Simulation summary

Calculations on the reaction PH2* → PH* + H* (decomposition of an adsorbed fragment; the group's H moves to a surface C atom that is two bonds from its site) at two neighbouring top atoms (C-PH2 and bare C) on otherwise H-terminated diamond(111) (0.88 nm² cell) with RPBE//r2SCAN+rVV10 (remark: r2SCAN+rVV10 missed its lab check on barriers) yield an activation energy of 0.28 eV and a barrier ΔE‡ to the back reaction of 1.02 eV. With PBEsol on HSE06 geometries, we obtain for a defect pair of Pt on a lattice site and Sb on a lattice site in c-silicon (charge 0, spin 1/2, about Cs symmetry, nucleus: Si with 1 Pt at 2.33 Å and 3 Si at 2.33 to 2.36 Å, 2.33 Å from the atom with the most spin) a net spin within the atom's Voronoi cell of 0.159 electrons. With PBEsol ΔSCF on r2SCAN geometries, we obtain for a defect pair of a C-for-B substitution and a N monovacancy in h-boron nitride (P6_3/mmc) (at the measured lattice, charge 0, atom: N with 1 C at 1.38 Å and 2 B at 1.46 to 1.47 Å, 1.4 Å from the defect) (remark: such values missed their lab check) a N 1s binding energy shift with respect to the pristine bulk of 0.72 eV. With r²SCAN, we obtain for Si on Ga's site at the Ga core of the perfect 60° dislocation in GaP (F-43m) (Burgers vector 1/2⟨110⟩, line along ⟨110⟩, glide plane (111), core structure: glide set, with a 5/7 ring and a single period, one defect per 15.4 Å of line) (remark: this method missed its lab check in Si; includes the potential of a charged line, which depends on the cell) an Eb to the dislocation (Eb > 0 attractive), EF at midgap, q_core = -1, q_bulk = +1 of 0.86 eV and a binding energy to the dislocation in charge state +1 (positive = attractive) of 0.40 eV. Calculations on Co at the Σ9 (221)[1-10] symmetric tilt grain boundary in fcc Ir (substituting for Ir, 4.51 solute atoms per nm²) with DFT-LDA yield a Co solute magnetic moment of 1.47 μB. With r2SCAN ΔSCF on r2SCAN+rVV10 geometries, we obtain for a surface Zr atom (bonded to 7 O and H; 1.2 Å below the adsorbate-free surface's top heavy atom) beside intact adsorbed SiH2(NHtBu)2 on hydroxylated (-111) face of monoclinic-phase ZrO2 bearing 4.5 bridging OH groups per square nanometer (coverage 0.75 per nm²) (remark: its lab check passed, but had no case like this; its calibration, in a metal, may not carry over; a bond of the surface opens; less sure for a transition metal in a compound) a Zr 3d5/2 BE (vs. E_vac of the adsorbate-free surface, one-point calibration to experiment) of 186.44 eV. With ωB97X-D3(BJ), we obtain for the reactant adduct in the vapor-phase protolysis step IrCl(CO)3 + H2O2 → Ir(OOH)(CO)3 + HCl (singlet) a d(H–Cl) for the bond formed by the reaction of 2.30 Å and a MBO(H–Cl) for the bond formed during the reaction of 0.08. With rev-vdW-DF2//r2SCAN+rVV10, we obtain for the reaction Co* + CF3COOH(g) → Co(CF3COO)* + H* (on O) at a top Co atom (originally bonded to 5 O) on bare (100) facet of CoO (1.42 nm² cell) (remark: not checked against measurements; its electronic state is in doubt) an energy change on ligand uptake of -1.46 eV. Calculations on a Re-for-Si substitution in zircon (ZrSiO4) with HSE (remark: spin-orbit coupling matters here, and is left out; less sure for a partly filled d or f shell; the host's gap may be too narrow) yield a (+3/+2) thermodynamic transition level above the valence band edge of 1.57 eV, a (+3/+2) thermodynamic transition level below the conduction band edge of 4.89 eV, a (+2/+1) thermodynamic transition level above the valence band edge of 2.48 eV, a (+2/+1) thermodynamic transition level below the conduction band edge of 3.98 eV, a (+1/0) thermodynamic transition level above the valence band edge of 3.73 eV and a donor ionization energy (+1/0) of 2.73 eV. With transition-state theory on r2SCAN+rVV10, we obtain for the reaction O-H* + HfCl4 → O-HfCl3* + HCl (first ligand exchange) on α-Al2O3(0001), chlorinated, with terminal Cl and bridging OH coverages of 5.1 and 5.1 nm⁻² (1.37 nm² cell) (remark: this method missed its lab check on barriers) a log10 of the pseudo-first-order rate constant (s⁻¹) for reaction of a free site with the gas at 1 Torr and 100 °C of -21.0, a log10 of the pseudo-first-order rate constant (s⁻¹) for reaction of a free site with the gas at 1 Torr and 200 °C of -16.6, a log10 of the pseudo-first-order rate constant (s⁻¹) for reaction of a free site with the gas at 1 Torr and 300 °C of -13.6, a log10 of the pseudo-first-order rate constant (s⁻¹) for reaction of a free site with the gas at 1 Torr and 400 °C of -11.5, a log10 surface reaction rate constant (s⁻¹, from the adsorbed state, 100 °C) of -12.8 and a log10 surface reaction rate constant (s⁻¹, from the adsorbed state, 200 °C) of -7.4. Calculations on a Ti atom (in C6H18N3O3Ti; bonded to 3 N, and to O of the surface) of the adsorbed product of the step O-Ti(NMe2)3* + O3 → O-Ti(NMe2)2(NMeCH2-OOOH)* (earlier: Ti(NMe2)4 binds at O-H and loses NMe2 as HNMe2) on TiO2(001) (anatase, hydroxylated, terminal OH at 4.7 nm⁻²) (coverage 0.78 per nm²) with r2SCAN ΔSCF on r2SCAN+rVV10 geometries (remark: its lab check passed, but had no case like this; the real surface's full reconstruction is left out; its calibration, in a metal, may not carry over; the product may have lower forms; less sure for a transition metal in a compound) yield a Ti 2p3/2 BE (vs. E_vac of the adsorbate-free surface, one-point calibration to experiment) of 461.43 eV. With B3LYP-D4/C-PCM with no outer waters, we obtain for the [TeOF4]²⁻ anion in water (square pyramidal, singlet) an internuclear distance of the Te–F bond of 2.130 Å and a tellurium–oxo bond distance of 1.843 Å.